Simulation summary

MgZrIrGa(0001) surface [P$\bar{3}$] by r2SCAN → surface energy per unit area 1.10 J m⁻²
chalcopyrite BeGeP$_{2}$(111) surface by r2SCAN (remark: may be polar) → surface energy per unit area 1.29 J m⁻²
SrPtH$_{3}$(11$\bar{2}$) surface [C2/c] by r2SCAN+rVV10 → surface energy per unit area 0.65 J m⁻²
MgSb2O4 [P42/mbc], (100) surface by r2SCAN → surface energy per unit area 0.50 J m⁻²
CuHg$_{2}$GaTe$_{4}$(101) surface [P$\bar{4}$2m] by r2SCAN+rVV10 → surface energy per unit area 0.39 J m⁻²
Zr$_{3}$B$_{4}$N(10$\bar{1}$3) surface [P$\bar{6}$m2] by r2SCAN → surface energy per unit area 2.95 J m⁻²
Tl$_{3}$AsSe$_{3}$(100) surface [P2$_{1}$3] by r2SCAN+rVV10 → surface energy per unit area 0.32 J m⁻²
Mg$_{4}$InGa$_{3}$Sb$_{4}$Se$_{4}$(010) surface [Pm] by r2SCAN+rVV10 → surface energy per unit area 0.63 J m⁻²
Mo$_{2}$TcGe(101) surface [P4$_{2}$/mmc] by PBEsol → surface energy per unit area 2.51 J m⁻²
MgTe2 [Pnnm], (101) surface by r2SCAN → surface energy per unit area 0.24 J m⁻²
δ-GaSe [P63mc], (11-20) surface by r2SCAN+rVV10 → surface energy per unit area 0.84 J m⁻²
Sr$_{3}$Al$_{2}$P$_{4}$(101) surface [C2/c] by r2SCAN+rVV10 → surface energy per unit area 0.69 J m⁻²
PtO$_{2}$(0001) surface [R$\bar{3}$m] by r2SCAN+D4 → surface energy per unit area 0.19 J m⁻²
Sc$_{3}$NbB$_{6}$(001) surface [Amm2] by r2SCAN → surface energy per unit area 1.81 J m⁻²
ZnGeP$_{2}$(210) surface [Pna2$_{1}$] by r2SCAN (remark: may be polar) → surface energy per unit area 0.84 J m⁻²
Y$_{2}$RhAg(211) surface [Fm$\bar{3}$m] by PBEsol → surface energy per unit area 1.28 J m⁻²
Cs3TlCu4Ge4Se12 [P4cc], (100) surface by r2SCAN → surface energy per unit area 0.13 J m⁻²
Ru$_{2}$Al$_{4}$Si(101) surface [Pnma] by r2SCAN → surface energy per unit area 1.70 J m⁻²
IrPTe(211) surface [P2$_{1}$3] by r2SCAN (remark: may be polar) → surface energy per unit area 1.50 J m⁻²
Mo6B5 [Amm2], (101) surface by PBEsol → surface energy per unit area 3.37 J m⁻²
ordered Sb$_{2}$Se$_{2.5}$S$_{0.5}$(100) surface [P2$_{1}$/m] by r2SCAN+rVV10 → surface energy per unit area 0.21 J m⁻²
tetragonal Mo$_{2}$B(101) surface by r2SCAN → surface energy per unit area 3.20 J m⁻²
Pd3S [Cmcm], (111) surface by r2SCAN → surface energy per unit area 1.15 J m⁻²
TbScSe2 [R-3m], (10-14) surface by r2SCAN → surface energy per unit area 0.49 J m⁻²
PbLa2S4 [I-42d], (112) surface by r2SCAN → surface energy per unit area 0.57 J m⁻²
Li$_{3}$Cd$_{2}$SiAs(101) surface [P$\bar{4}$m2] by r2SCAN (remark: may be polar) → surface energy per unit area 0.57 J m⁻²
VRuB$_{4}$(001) surface [Pmmn] by r2SCAN → surface energy per unit area 2.92 J m⁻²
Sc2Mo2C3 [C2/m], (20-1) surface by r2SCAN → surface energy per unit area 2.36 J m⁻²
BeMoN$_{2}$(20$\bar{2}$1) surface [P6$_{3}$mc] by r2SCAN+rVV10 (remark: may be polar) → surface energy per unit area 2.86 J m⁻²
Mg$_{5}$Ag$_{2}$Sb$_{4}$(212) surface [P$\bar{4}$2m] by r2SCAN → surface energy per unit area 0.43 J m⁻²
LiCa$_{5}$BiS$_{2}$F$_{10}$(001) surface [I4mm] by r2SCAN+rVV10 → surface energy per unit area 0.27 J m⁻²
kagome CoSn(10$\bar{1}$3) surface by r2SCAN → surface energy per unit area 1.18 J m⁻²